CaS3 [Aea2, orthorhombic]
functional: GLLB-SC
electron effective mass: 0.77 mₑ

Cd4ZnSe2Te3 [R3m, rhombohedral]
functional: GGA-PBEsol
remark: doubtful: the gap is so narrow that the bands may be inverted
electron effective mass: 0.04 mₑ

K2TeO4 [I-42m, tetragonal]
functional: LDA
electron effective mass: 0.75 mₑ

NaCl-type SrO, at 12 GPa
functional: LDA (VWN)
electron effective mass: 0.47 mₑ
experimental value: SrO (Fm-3m) at ambient pressure: electron mass 0.77 m_e (polaron, Hall mobility)

CaS2 [I4/mcm]
functional: LDA
electron effective mass: 0.58 mₑ

half-Heusler TiCoAs [F-43m]
functional: r²SCAN
electron effective mass: 2.61 mₑ

Li2Tl2STe2Se [C2, monoclinic]
functional: r²SCAN
electron effective mass: 0.20 mₑ

Mg3HgO4 [P3m1, trigonal]
functional: PBEsol+U
remark: doubtful: the gap is so narrow that the bands may be inverted
electron effective mass: 0.19 mₑ

CsRhSe2 [R3m]
functional: r²SCAN
electron effective mass: 0.41 mₑ

K2NaSbS2Se2 [Fmm2, orthorhombic]
functional: r²SCAN
electron effective mass: 0.81 mₑ

BaCa2Sb2 [P-3m1]
functional: SCAN
electron effective mass: 0.53 mₑ

RbTlI2O6 [Pm, monoclinic]
functional: r²SCAN
electron effective mass: 0.51 mₑ

CdPb2SeTe2 [I-4m2, tetragonal]
functional: TASK
remark: doubtful
electron effective mass: 0.56 mₑ

Cs4Na2PAs [P-6m2, hexagonal]
functional: LDA
electron effective mass: 0.16 mₑ

MgTiRhGa [F-43m]
functional: GGA-PBEsol
electron effective mass: 1.59 mₑ

SrLa2S2H4 [I4/mmm, tetragonal]
functional: SOGGA
remark: doubtful
electron effective mass: 0.98 mₑ

Pb4Sn2SeSTe4 [C2]
functional: r²SCAN
remark: doubtful
electron effective mass: 0.16 mₑ

Ga2SiSe [I-42d, tetragonal]
functional: PBEsol+D3
remark: doubtful
electron effective mass: 0.18 mₑ

Sr2SnPbO6 [Cm, monoclinic]
functional: GGA-PBEsol
electron effective mass: 0.34 mₑ

Cu2BrI [P42cm, tetragonal]
functional: PBEsol+D3(BJ)
electron effective mass: 0.39 mₑ

La2CrCoO6 [R-3, rhombohedral]
functional: PBEsol+U
electron effective mass: 1.69 mₑ

Ag2CuSbS4 [I-4]
functional: HSE12
electron effective mass: 0.19 mₑ

Ag2GeTe2S [Cmc21]
functional: HSE
electron effective mass: 0.12 mₑ

GaAsSiSe [P3m1, trigonal]
functional: HLE16
remark: doubtful
electron effective mass: 0.17 mₑ